Within rev-vdW-DF2, a 6-atom Ir cluster on α-cristobalite SiO2(101) with 2.4 OSiMe3 and 2.4 OH per nm² (unreacted with the surface) (remark: the same calculation in r2SCAN+rVV10 missed its lab check; may include a change of the surface itself; an atom lies within the surface; rests on an intact structure that is metastable against reacting with the surface; the flat form isn't level) is found to have an energy of the heaped or upright form less the flat-lying form of -0.86 eV.
Within r²SCAN+rVV10, a 5-atom Ru cluster on bare β-Mo2N(001) (unreacted with the surface) (remark: this method missed its lab check; the slab's magnetism may be an artefact) is found to have an energy of the heaped or upright form less the flat-lying form of 0.10 eV.
Within r²SCAN+rVV10, monolayer MoS2 with an adsorbed Nb_3 cluster (unreacted with the surface) (remark: this method missed its lab check; rests on an intact structure that is metastable against reacting with the surface) is found to have an energy of the heaped or upright form less the flat-lying form of 2.00 eV.
a 3-atom Pd cluster on TiN(111), with a full layer of NH in the places of the next N (unreacted with the surface) was studied in r²SCAN+rVV10 (remark: this method missed its lab check; a lower flat form between the capping groups may have been missed; an idealized termination), where its energy of the heaped or upright form less the flat-lying form equals -0.23 eV.
Sn_5/(2×2)-O/Ru(0001) (θ_O = 0.25 ML, O at hcp sites) (unreacted with the surface) was studied in RPBE (remark: the same calculation in r2SCAN+rVV10 missed its lab check), where its energy of the heaped or upright form less the flat-lying form equals 1.50 eV.
a 4-atom Au cluster on hydroxylated α-Al2O3(0001), with 15.3 bridging OH per nm² (unreacted with the surface) was studied in HSE06+D3(BJ)//r²SCAN+rVV10 (remark: the same calculation in r2SCAN+rVV10 missed its lab check; the flat form may be barely stable, or a saddle; the flat form isn't level), where its energy of the heaped or upright form less the flat-lying form equals -0.90 eV.
Within rev-vdW-DF2, Au_3 on unpassivated Si(100) p(2×2) (buckled-dimer reconstruction) (unreacted with the surface) (remark: the same calculation in r2SCAN+rVV10 missed its lab check; may include a change of the surface itself; rests on an intact structure that is metastable against reacting with the surface) is found to have an energy of the heaped or upright form less the flat-lying form of 1.05 eV.
a 5-atom Ni cluster on monolayer MoSe2 (unreacted with the surface) was studied in rev-vdW-DF2 (remark: the same calculation in r2SCAN+rVV10 missed its lab check; rests on an intact structure that is metastable against reacting with the surface), where its energy of the heaped or upright form less the flat-lying form equals -0.27 eV.
Mo_2 cluster on β-Si3N4(10-10) with 4.5 NH2 and 4.5 NH groups per nm² (unreacted with the surface) was studied in HSE06+D3(BJ)//r²SCAN+rVV10 (remark: the same calculation in r2SCAN+rVV10 missed its lab check; may include a change of the surface itself; the flat form isn't level), where its energy of the heaped or upright form less the flat-lying form equals -0.16 eV.
Al_4 cluster adsorbed on Cu(100) (unreacted with the surface) was studied in r²SCAN+rVV10 (remark: this method missed its lab check; a larger cell may hold a lower, longer shape), where its energy of the heaped or upright form less the flat-lying form equals 1.87 eV.
Mo_4 cluster on the clean RuAl(110) surface (unreacted with the surface) was studied in DFT (PBEsol) (remark: the same calculation in r2SCAN+rVV10 missed its lab check), where its energy of the heaped or upright form less the flat-lying form equals 1.53 eV.
Ir_4 cluster on the clean TaC(100) surface (unreacted with the surface) was studied in RPBE (remark: the same calculation in r2SCAN+rVV10 missed its lab check), where its energy of the heaped or upright form less the flat-lying form equals 0.16 eV.